Calculated properties

formula; space group; system; theory; remark; result
diamond cubic Si; Fd-3m; gold–hydrogen defect pair (Au_Si–H_i), charge 0, spin 1, about Cs symmetry, nucleus: Si with 3 Si at 2.33 to 2.35 Å and 1 Au at 2.36 Å, 2.36 Å from the atom with the most spin; HSE06 hybrid DFT; the ground state is unsure; "spin-up minus spin-down electron count in the atom's Voronoi cell 0.116 electrons; net s-electron spin within the atom's projector augmented-wave sphere 0.004 electrons; PAW-sphere p spin population of the atom 0.037 electrons; integrated d spin density inside the atomic PAW sphere 0.006 electrons"
ordered Hf0.5Zr0.5O2; Pc; magnesium dopant on a hafnium site (MgHf), net spin moment: 1 μB for charge -1, 0 μB for charge -2; HSE06 hybrid DFT; one charge is never the lowest (negative U); "(1−/2−) charge transition level above the VBM 1.09 eV; (1−/2−) charge transition level below the CBM 4.53 eV"
reaction Ti(CH3CH(CH2)CH3)(CH3)Cl2* + H* → Ti(CH3)Cl2* + CH3CH(CH3)CH3* on Al-terminated γ-TiAl(110); -; -; RPBE//rev-vdW-DF2; "this method puts whole depositions too far uphill; may include the slab's own magnetism"; reaction energy for separately adsorbed reactants and products -0.52 eV
Ti(NH3)Br* fragmentation step giving TiBr* + NH3* on a TiN(100) slab with an N/Ti mixed termination; -; -; rev-vdW-DF2; -; "breaking Ti-N bond distance at the TS 2.70 Å; modulus of the imaginary harmonic frequency of the transition structure on a rigid slab 93 cm-1; Bader charge on the adsorbate in the transition state (net) 0.22 e; zero-point energy correction to the forward activation energy -0.02 eV"
fluorine adatom on AlN(10-10) functionalized with one NH2 group at each top-layer aluminum and one hydrogen atom at each top-layer nitrogen; -; coverage of 1.08 nm⁻²; r²SCAN+rVV10; -; "shortest F_ads–Al_surf bond distance 1.75 Å; minimum H-bond length, surface N-H···F (H···acceptor distance) 1.85 Å"
W in place of one Sc atom 2.6 Å below the Al/Sc-terminated Al3Sc(111) surface; -; -; rev-vdW-DF2; this method missed its lab check on pure metals; "formation energy of substitutional W on the Sc site (referenced to the elemental solids) 1.63 eV; impurity segregation energy, E(this site) − E(same site type 4.9 Å deep) -0.42 eV"
InGaZnO4; P2/m; vacancy of In next to a vacancy of O, with its cations ordered, in its lowest form at each charge; HSE06 hybrid DFT; not checked against measurements; "(0/1−) charge transition level above the VBM 1.12 eV; dε(0/-1)/dP, referenced to the VBM -9 meV/GPa; pressure coefficient of the energy separation from the (0/-1) level up to the CBM 32 meV/GPa"
polar orthorhombic (Pca21) Hf0.5Zr0.5O2 with Lu on 12.5% of the cation sites and compensating vacancies on 3.12% of the O sites; -; stress-free, one quasi-random Hf14Zr14Lu4O62 cell, single domain, axis 1 the long one and 3 along the polarization as counted from fluorite; HSE06 hybrid DFT; not checked against measurements; "e31 -0.09 C/m²; e32 -0.95 C/m²; e15 0.17 C/m²; e24 0.66 C/m²"
Ge–Ge bond scission by NH2O⁻ in water for the germanium model cluster Ge(GeH3)(OH)2–GeH3; -; extra explicit waters: 3, etchant: 1 M, mechanism: associative; r²SCAN-D4/SMD//B3LYP-D4; "this method missed its lab check; the change with temperature is unreliable; ωB97M-V's barriers for Ge and SiGe are far above those from measured etch rates"; log10(k_Eyring/s⁻¹) per bond at 80 °C with 1 mol/L etchant 3.1
Ir(111)-(2×2)-O (θ = 1/4, fcc sites); -; "O atom (in C5MoO5; bonded to C; O-C 1.13 Å) of reacted Mo(CO)6 (split into C5MoO5 (on Ir and O) and CO (on Ir)), surface coverage 0.98 nm⁻²"; r²SCAN+rVV10; other products may be lower; height h above the top non-H atom of the adsorbate-free slab 4.4 Å
bare Ru(0001) slab; -; "C atom (in C8H10ORu; bonded to O and Ru, and to 2 Ru of the surface) of reacted RuCpEt(CO)2 (split into C8H10ORu (on Ru) and CO (on Ru)), surface coverage 0.99 nm⁻²"; RPBE ΔSCF on r²SCAN+rVV10 geometries; "its lab check passed, but had no case like this; other products may be lower"; C 1s binding energy (referenced to the Fermi level, calibrated to one measured line) 285.52 eV
gas-phase dissociative ionization e⁻ + AlMe2(SH) → AlMe2⁺ + SH + 2 e⁻; -; -; B2GP-PLYP-D3(BJ)//ωB97X-D3(BJ); not checked against measurements; thermochemical onset at 0 K 10.26 eV
gas-phase dissociative ionization e⁻ + ZnEt(SH) → ZnEt + SH⁺ + 2 e⁻; -; -; B2GP-PLYP-D3(BJ)//ωB97X-D3(BJ); not checked against measurements; thermochemical onset at 0 K 13.89 eV
wet-etch step in which HF and H3O⁺ in water jointly break the Si-O bond of the SiO2 cluster model Si(OH)F2-OSiH3; -; microsolvated by 3 additional H2O, c(preassociated etchant) = 1 mol/L, associative path; ωB97M-V/SMD//B3LYP-D4; this method missed its lab check; "electronic energy of the pre-reaction complex with respect to the separated reactants -37.1 kJ mol⁻¹; TS1 electronic energy relative to infinitely separated reactants (Si-F bond forming, H transferring) -24.6 kJ mol⁻¹; electronic energy of the first intermediate (adduct) relative to the separated reactants -52.3 kJ mol⁻¹; second-step (H transfer) transition-state electronic energy relative to the reactants at infinite separation -23.4 kJ mol⁻¹; electronic energy of the second reaction intermediate (adduct) measured from the reactants at infinite separation -42.4 kJ mol⁻¹; electronic energy ΔE of the third TS (rupture of the Si–O bond) measured from the isolated reactants -36.4 kJ mol⁻¹"
polar orthorhombic HfO2 (space group Pca2₁); -; (101) layer biaxially strained by -3%; r²SCAN+rVV10; -; "average dynamical charge of Hf, Born (transverse) 5.20 e; average dynamical charge of O, Born (transverse) -2.60 e"
amorphous In-Ga-Zn-O (In:Ga:Zn = 1:3:2); -; Zn atom (bonded to 4 O at 1.89 to 2.09 Å), pristine, quenched model 4; LAK on r²SCAN geometries; "such values missed their lab check; a learned potential made the glass"; ⁶⁷Zn NQCC (C_Q) 23.1 MHz